When SnInPd2Ni4 in Amm2, no. 38 is calculated with OFR2 (remark: doubtful: it includes the strain energy of another functional's geometry), the ΔH_mix relative to Ni6InSn (P-6m2) and Pd6InSn (P-6m2) is 35.90 meV/atom.